First-principles data

When BaPd2PAs (P4/mmm) is calculated with PBE (remark: doubtful), the mean density of states in a window of roughly ±0.4 eV centred on E_F is 0.456 states/eV per atom.
When a neutral vacant sodium site (Va_Na) in C15 NaAu₂ (24-atom simulation cell) is calculated with r2SCAN+D3(BJ), the mean density of states in a window of roughly ±0.4 eV centred on E_F is 0.248 states/eV per atom.
When a neutral vacant ruthenium site (Va_Ru) (site 1 of 2) in Ru₃NbO₈ (Cmmm, No. 65) (24-atom simulation cell) is calculated with PBE, the mean density of states in a window of roughly ±0.4 eV centred on E_F is 0.565 states/eV per atom.
We ran PBEsol on Hf₂CO (R3̄m, No. 166) and found that its mean density of states in a window of roughly ±0.4 eV centred on E_F is 0.273 states/eV per atom, its Voigt–Reuss–Hill shear modulus is 121.5 GPa, its E_Hill is 308.8 GPa, its c11 is 400.8 GPa, its c12 is 148.2 GPa and its c13 is 145.8 GPa.
We ran r²SCAN on Al₂Ti₅C₃ MAX phase and found that its mean density of states in a window of roughly ±0.4 eV centred on E_F is 0.319 states/eV per atom.
We ran MS2 on an antimony substitutional on germanium (Sb_Ge) (site 2 of 4) in Si₈CGe₇ (Amm2, No. 38) (dopant: Sb, 14.3%) and found that its mean density of states in a window of roughly ±0.4 eV centred on E_F is 0.145 states/eV per atom.
We ran r²SCAN on a bismuth substitutional on iron (Bi_Fe) in hercynite (Al₂FeO₄) (1 in every 4 substituted) (remark: doubtful) and found that its mean density of states in a window of roughly ±0.4 eV centred on E_F is 0.237 states/eV per atom and its spin polarization P close to the Fermi level is -14.81 %.
We ran PBEsol on a neutral iridium-on-copper antisite defect (Ir_Cu) (site 1 of 2) in Cu₆RhIr (P6̄m2, No. 187) (24-atom simulation cell) and found that its mean density of states in a window of roughly ±0.4 eV centred on E_F is 0.875 states/eV per atom.
We ran r²SCAN on Si₄C₃Ge (P4̄3m, No. 215) (remark: doubtful) and found that its mean density of states in a window of roughly ±0.4 eV centred on E_F is 0.090 states/eV per atom.
We ran PBE on a magnesium substitutional on cobalt (Mg_Co) in Co₂NiS₄ (I4₁/amd, No. 141) (1 in every 8 substituted) and found that its mean density of states in a window of roughly ±0.4 eV centred on E_F is 0.662 states/eV per atom.
We ran PBEsol on a neutral vacant tungsten site (Va_W) in IrWO₄ (I4₁md, No. 109) (24-atom simulation cell) and found that its mean density of states in a window of roughly ±0.4 eV centred on E_F is 0.415 states/eV per atom.
We ran PBEsol on a neutral vacant silver site (Va_Ag) in Hf₂AgSb₃ (P4̄m2, No. 115) (24-atom simulation cell) (remark: doubtful: the average over energy may be far from the value at the Fermi level itself, and can even change the other way) and found that its mean density of states in a window of roughly ±0.4 eV centred on E_F is 0.505 states/eV per atom.